Computed values

| Compound | Space group | Theory | Average unscreened plasma frequency [eV] |
|---|---|---|---|
| Nb8Pd | Fmmm | r²SCAN+rVV10, from the Fermi surface | 6.23 |